First-principles data

* clean Si(001)-2×1, band of the Ge-B stretch of BH2 bonded to two Ge (the lower in wavenumber of 2 such; one mode per cell) at the reacting site after the step BH3(g) → BH2* + H* (at the two atoms of one dimer (bare Ge and bare Ge)), 2.4 nm² cell: r2SCAN+rVV10 (remark: not checked against measurements; the product may have lower forms) infrared intensity (per cell, field normal to the surface) 0.0 km/mol
* α-cristobalite SiO2(101) with 4.9 single silanols per nm², band of the Hf-N stretch of NH bonded to C and Hf (one mode per cell) at the reacting site after the step O-HfCl3* + MeNH2 → O-HfCl2(NHMe)* + HCl (earlier: HfCl4 binds at O-H and loses Cl as HCl), 1.6 nm² cell: PBEsol (remark: not checked against measurements; another conformer than in r2SCAN+rVV10; the product may have lower forms; less sure, as it couples to atoms that were held) infrared intensity (per cell, field normal to the surface) 3.9 km/mol
* β-Si3N4(0001) functionalized with NH2 at 6.0/nm² and NH at 6.0/nm², band of the symmetric N-H stretch of hydrogen-bonded NH2 bonded to Hf and Si (one mode per cell) at the reacting site after the step N-H* + HfCl4 → N-HfCl3* + HCl, cell area 1.5 nm²: r2SCAN+rVV10 (remark: not checked against measurements; the product may have lower forms) infrared intensity (per cell, field normal to the surface) 13 km/mol
* a-InGaZnO4 with 6.9 surface OH sites per nm², band of the Si-O stretch of O bonded to Ga and Si (one mode per cell) at the reacting site before the step O-H* + O-Si(SiCl3)Cl2* → (O)2Si(SiCl3)Cl* + HCl (earlier: Si2Cl6 binds at O-H and loses Cl as HCl; SiCl3 = trichlorosilyl), cell area 1.2 nm²: r2SCAN+rVV10 (remark: not checked against measurements; one small patch, and a learned potential made the glass) infrared intensity (per cell, field normal to the surface) 36 km/mol
* uncovered (110) face of molybdenum, band of the C-H stretch of CH bonded to two C and Co (the higher in wavenumber of 2 such; 3 modes per cell) at the reacting site after the step CoCp(CO)2 → Co(C5H5)(CO)* + CO*, cell area 1.1 nm²: r2SCAN+rVV10 (remark: not checked against measurements; the product may have lower forms) infrared intensity (per cell, field normal to the surface) 1.0 km/mol
* hydroxylated (-111) face of monoclinic-phase HfO2 with singly coordinated OH at 2.3 nm⁻² and bridging OH at 2.3 nm⁻², band of the O-H stretch of hydrogen-bonded OH bonded to two Hf (one mode per cell) at the reacting site before the step O-H* + RuCp2 → O-Ru(C5H5)* + CpH, cell area 1.3 nm²: rev-vdW-DF2 (remark: not checked against measurements) infrared intensity (per cell, field normal to the surface) 35 km/mol
* hydroxylated α-Al2O3(0001), with 15.3 bridging OH per nm², band of the symmetric C-H stretch of CH3 bonded to Si (2 modes per cell) at the reacting site before the step O-H* + O-SiMe2(NMe2)* → (O)2SiMe2* + HNMe2 (earlier: SiMe2(NMe2)2 binds at O-H and loses NMe2 as HNMe2), 1.4 nm² cell: PBEsol (remark: not checked against measurements; rough, from few k-points) infrared intensity (per cell, summed over both in-plane directions) 11 km/mol
* bare MgO(100), band of the skeletal bend at N bonded to two C and Mg (mixed with the Mg-N stretch of N bonded to two C and Mg; rock of CH3 bonded to N; one mode per cell) at the reacting site after the step SiMe3(NMe2) → SiMe3* + NMe2*, 1.4 nm² cell: r2SCAN+rVV10 (remark: not checked against measurements; the product may have lower forms) infrared intensity (per cell, field normal to the surface) 7.0 km/mol
* uncovered (100) face of copper, band of the antisymmetric C-H stretch of CH3 bonded to Si (6 modes per cell) at the reacting site after the step SiMe3(NMe2) → SiMe3* + NMe2*, cell area 1.0 nm²: r2SCAN+rVV10 (remark: not checked against measurements; the product may have lower forms) infrared intensity (per cell, field normal to the surface) 20 km/mol
* uncovered (111) face of iridium, band of the umbrella of CH3 bonded to Ir (one mode per cell) at the reacting site before the step Me* + H* → CH4 (earlier: CH4 dissociates at a bond to H), cell area 1.0 nm²: rev-vdW-DF2 (remark: not checked against measurements) infrared intensity (per cell, field normal to the surface) 0.1 km/mol
* pristine Ge(001)(2×1), band of the bend of GeH bonded to three Ge (one mode per cell) at the reacting site after the step SiH2Cl2(g) → SiHCl2* + H* (at the two atoms of one dimer (bare Ge and bare Ge)), cell area 2.6 nm²: PBEsol (remark: not checked against measurements; the product may have lower forms; rough, from few k-points) infrared intensity (per cell, summed over both in-plane directions) 270 km/mol
* uncovered (111) face of rhodium, band of the up-and-down vibration of H bonded to three Rh (one mode per cell) at the reacting site before the step NMe2* + H* → HNMe2 (earlier: HNMe2 dissociates at a bond to H), cell area 1.0 nm²: r2SCAN+rVV10 (remark: not checked against measurements) infrared intensity (per cell, field normal to the surface) 0.1 km/mol